DFT results

Y2SiS (I4_1/amd) | MS-PBEl | electronic density of states near the Fermi level (within about 0.2 eV): 0.172 states/eV per atom
In3Sr7O2 (P2/m), germanium-for-indium substitution (GeIn) (next to 2 In and 10 Sr), 1 of 6 replaced | GGA-PBEsol | ΔE_sub: -0.02 eV
Co3Si (P6_3/mmc), lithium-for-cobalt substitution (LiCo), 1 of 18 replaced | BEEF-vdW | electronic density of states near the Fermi level (within about 0.4 eV): 1.387 states/eV per atom
Rh6IrFe2 (0 0 1) surface (C2/m), film 6.4 angstroms in thickness | r²SCAN | theoretical band gap Eg: 0.00 eV
Pt4Ti, (001)-oriented film, about 14 Å thick, orientation given in the ordered crystal's axes, with nickel in place of the outermost platinum | GGA-PBEsol | mean nearest-neighbour distance: 2.566 angstrom | separation of the outermost nuclei along the surface normal: 11.94 angstrom | substituent–host NN distance in the slab: 2.441 angstrom
2H-tantalum(IV) selenide (P6_3/mmc), niobium-for-tantalum substitution (NbTa), 1 of 8 replaced | r²SCAN+D3(BJ) (remark: doubtful: the cells may differ in a second way, such as a distortion that only some of them made, so their differences needn't come from the stated change) | ΔE_sub: -0.26 eV
MnCr5Ta6 (0 0 1) surface (Immm), film 13.0 angstroms in thickness | r²SCAN | electronic density of states near the Fermi level (within about 0.2 eV): 1.018 states/eV per atom
Ag3Ti3Hf3HgMg2 (Cmm2) | HSE | V/N: 19.3 Å³/atom
ordered Ta0.5Nb0.5W3 (0 1 0) surface (Imm2), film 6.7 angstroms in thickness | HSE | theoretical band gap Eg: 0.00 eV
Al2Pt8Si (P-1) | mBEEF | electronic density of states near the Fermi level (within about 0.4 eV): 0.431 states/eV per atom
Mg3Ge2 (P4_32_12) | GGA-PBEsol | incompressibility: 54 GPa
In2Ir2La (1 0 0) surface (I4/mmm), film 4.3 angstroms in thickness | BEEF-vdW (remark: doubtful: it includes the strain energy of another functional's geometry) | surface formation energy: 0.94 J/m^2
InCa2 (0 1 0) surface (Pnma), film 5.3 angstroms in thickness | rev-vdW-DF2 (remark: doubtful: it includes the strain energy of another functional's geometry) | surface formation energy: 0.65 J/m^2
NbTiSb (1 0 0) surface (I4mm), film 7.0 angstroms in thickness | GGA-PBEsol | electronic density of states near the Fermi level (within about 0.2 eV): 1.271 states/eV per atom
NbN (niobium(III) nitride) (P-62m) | HSE | electronic density of states near the Fermi level (within about 0.4 eV): 0.103 states/eV per atom
TaAgRb2S4 (0 1 0) surface (Fddd), film 16.9 angstroms in thickness | HSE | theoretical minimum direct band gap: 2.922 eV
ordered Cu2CdSn0.5Si0.5SSe3 (Cm) | r²SCAN | average bond length from Sn to its 4 closest atoms: 2.521 angstrom | average bond length from Si to its 4 closest atoms: 2.283 angstrom
ordered Sn0.25Ge0.5Si0.25Se2 (P2), gallium-for-germanium substitution (GaGe) (site 2 of 2), 1 of 8 replaced | HSE (remark: doubtful: it includes the strain energy of another functional's geometry) | ΔE_sub: 0.44 eV
La3Ir7Cu2 (C2/m), neutral Ir vacancy (7-fold site), 36-atom cell | r²SCAN | mean outward relaxation of the nearest neighbours around the defect: 0.012 angstrom | maximum change in position of a host atom: 0.117 angstrom
LiNbO3-type magnesium titanium trioxide (R3c) | PBEsol+DMFT | maximum dynamically screened moment of a d shell in the paramagnetic state: 0.024 μB | maximum instantaneous local moment of a d shell: 1.172 μB
metacinnabar (mercury(II) sulfide), vanadium-for-mercury substitution, 1 of 27 replaced | GGA-PBEsol (remark: doubtful) | ΔE_sub: -0.66 eV
CuFe3Sc2 (10-10) surface (P6_3/mmc), film 4.2 angstroms in thickness | GGA-PBEsol | surface formation energy: 2.03 J/m^2
La3Cu (Pnma), (100) surface, 7.0 Å film | HISS | E_vac − EF: 2.82 eV
Magnéli phase Ti5O9, indium-for-titanium substitution (InTi) (site 1 of 6), 1 of 10 replaced | GGA-PBEsol | electronic density of states near the Fermi level (within about 0.4 eV): 0.479 states/eV per atom | spin polarization near the Fermi level: 33.24 % | net spin magnetisation per cell: 2.75 μB | maximum local spin moment: 0.327 μB